DFT results

r2SCAN predicts that B on the Al site next to interstitial N in wurtzite aluminum nitride in P63mc (charge -1, Cs symmetry, local vibrational mode: the 2nd highest of 3) has a Δω_harm (¹¹B→¹⁰B at defect B) of 9.1 cm-1, a harmonic ¹⁴N → ¹⁵N isotope shift for the defect N atom of -7.9 cm-1 and a ¹⁴N → ¹⁵N isotope shift of the harmonic frequency for an N atom 1.49 Å from the defect N atom of -13.0 cm-1.
r2SCAN predicts that a Ga atom (bonded to 5 O at 1.87 to 2.25 Å) in amorphous In-Ga-O with In:Ga = 2:1 (undefected host, quenched structure no. 3) (remark: such values missed their lab check; a learned potential made the glass) has a ⁷¹Ga quadrupole coupling constant (C_Q) of 15.4 MHz and an EFG tensor asymmetry of 0.47.
HSE06 predicts that OH on S's site in free-standing monolayer PdS2 (pentagonal) (remark: a hybrid suits the metal reservoir poorly; not checked against measurements) has a formation energy when neutral (from O2 gas, H2 gas and α-S) of -0.03 eV.
rev-vdW-DF2 predicts that Si2H6* → 2 SiH3* on Cl-precovered Ir(111) (7.8 Cl/nm²) (1.03 nm² of surface per periodic cell) (remark: not checked against measurements; the layer rearranges into a higher form than its reference, and a lower one may exist; a pose with a barely broken bond is lower; an adsorbed state may be short-lived; it may split as it lands; a bond is so stretched that an adsorbate may be little more than its pieces; the search may have missed a lower arrangement of the layer) has a reaction energy at infinite separation of the adsorbed species of -2.26 eV.
harmonic transition-state theory on optB88-vdW//rev-vdW-DF2 predicts that the reaction [CH3][N]1[Si]2[N]([CH3])[C]12[CH3]* → cyclo[C(CH3)(NCH3)N(CH3)Si]* on Ni/Si-terminated NiSi(010) (axes b < a < c) (remark: the same calculation in rev-vdW-DF2 missed its lab check on barriers; a bond is so stretched that an adsorbate may be little more than its pieces; further bonds break past the saddle) has a lg(k_rev/s⁻¹) at 300 °C of 13.1.
LDA on r2SCAN+rVV10 geometries predicts that a free-standing (011) slab of polar orthorhombic (Pca21) HfO2 with 6 cation layers (polarization along c, 1 OH⁻ adsorbed on the positive surface and 1 H⁺ on the negative surface per 37 Å² cell) (remark: not checked against measurements; the bare film is only metastable) has a ΔE per surface charge pair added by H2O uptake, vs. the bare slab (negative if favorable) of -3.612 eV.
ωB97X-D3(BJ) gives the reactant complex of the gas-phase protolysis MoOF4 + CH3CH(CH3)OH → MoO(CH3CH(CH3)O)F3 + HF (singlet) a ΔS with respect to the free reactants at 298 K and 1 bar of -160.6 J/(mol K) and a Σq_Hirshfeld (atoms of reactant 1) of -0.18 e.
PBEsol ΔSCF on r2SCAN+rVV10 geometries gives a C atom (in C6H5CoO; bonded to H, 2 C and Co; one of 5 alike) of the adsorbed product of the step CoCp(CO)2 → Co(C5H5)(CO)* + CO* on bare Pd(111) (coverage 0.95 per nm²) (remark: its lab check passed, but had no case like this; may be in another magnetic state; the product may have lower forms) a binding energy of the C 1s photoemission line (zero at the Fermi level, calibrated using one measured line) of 284.11 eV.
optB88-vdW//rev-vdW-DF2 predicts that the adsorbed Ta(CH3O)4(NH) species on the N-terminated (10-11) facet of ε-phase TaN (remark: the same calculation in rev-vdW-DF2 missed its lab check) has a ΔEf (vs. Ta(s), CH4(g), H2O(g), NH3(g), H2(g)) of -4.10 eV.
r2SCAN-D4/SMD//B3LYP-D4 gives the oxidation by H2O2(aq) combined with F⁻ of the germanium-silicon bond in the GeH(OH)2-SiH3 cluster used to model SiGe (3 more explicit waters, c(etchant) = 1 mol/L, etchant preassembled, oxidation in multiple steps) (remark: this method missed its lab check) a Gibbs energy of the fifth transition state relative to the separated reactants (Ge-O forms, O-O breaks and 2 H transfers, 25 °C) of 35.5 kJ/mol and a Gibbs free energy of the product complex relative to the separated reactants at 25 °C of -450.5 kJ mol⁻¹.
r2SCAN predicts that Al on the Ga site next to an O-site vacancy in beta-gallium(III) oxide (O site with 3 Ga neighbours at a mean 1.91 Å and Ga site with 6 O neighbours at a mean 2.00 Å, magnetic moment 1 μ_B at q = +1 and 0 μ_B at q = 0, metastable configuration at q = 0) (remark: one charge is never the lowest (negative U); the pair isn't bound at some charges; such barriers missed their lab check, and real ones can be far lower) has a ΔEb for electron capture, q = +1 (classical, from potential energy curves along the configuration coordinate) of 0.00 eV and a Marcus-theory energy barrier to electron capture, initial charge +1 of 0.01 eV.
HSE06 on r2SCAN geometries predicts that an O atom (bonded to 4 Zn; 3.55 Å from the defect) at an O vacancy (charge +2; the missing O was bonded to 1 Ga and 2 Zn; nearest metals Zn at 2.1 Å, Zn at 2.3 Å, Ga at 2.9 Å, Zn at 3.1 Å and Zn at 3.2 Å) in amorphous oxide with a metal composition of In:Ga:Zn = 1:1:4 (remark: such values missed their lab check; a learned potential made the glass) has an electric quadrupole coupling constant C_Q of the O-17 nucleus of 1.20 MHz.
HISS predicts that interstitial hydrogen in amorphous indium silicon oxide (In:Si = 5:1) (independent structural model 4 with 155 atoms) (remark: a learned potential made the glass; not checked against measurements) has a conduction band minimum minus the (+1/-1) transition level from the lowest formation energy over sites in each charge state (only the hydride included for -1) of -0.65 eV and a defect level +1/-1 below EC (positive = below the CBM), with each charge state at its minimum-energy site of -0.35 eV.
PBEsol gives Pca2₁ ZrO2:N (3.12% anion-site substitution, 1.56% of O sites vacant for charge compensation) (lattice-matched to the (111) plane of the polar phase at +2% biaxial strain, in its own lowest-energy orientation, Zr32O61N2 supercell) (remark: not checked against measurements) a shortest lattice parameter of the pseudocubic cell of 5.100 angstrom, a middle pseudocubic lattice parameter of 5.112 angstrom and a longest edge of the pseudocubic cell of 5.295 angstrom.
r2SCAN ΔSCF on r2SCAN+rVV10 geometries predicts that a Cl atom (bonded to Al, and to Zr of the surface; accepting an H bond from O) of intact adsorbed AlMe2Cl on hydroxylated (-111) surface of monoclinic ZrO2 with 4.5 bridging OH groups per nm² (surface coverage 0.75 nm⁻²) (remark: not checked against measurements; partly dissociated, with a bond stretched by over 18%; a bond of the surface opens) has a Cl 2p3/2 core-level shift vs. gas-phase dimethylaluminum chloride (Cl bonded to Al) of -2.65 eV, an initial-state part of the Cl 2p3/2 shift (relative to Cl bonded to Al in gaseous AlMe2Cl) of -0.95 eV and a final-state (screening) part of the Cl 2p3/2 shift (relative to Cl bonded to Al in gaseous AlMe2Cl) of -1.70 eV.
DD-r2SCAN predicts that Hg on the Al site in alpha-aluminum oxide (net magnetization 1 μB (q = +2), 2 μB (q = +1)) (remark: such barriers missed their lab check, and real ones can be far lower) has an Eb,p (classical, CC diagram, q = +1 before capture) of 0.00 eV and an Eb (Marcus), hole capture, q = +1 of 0.00 eV.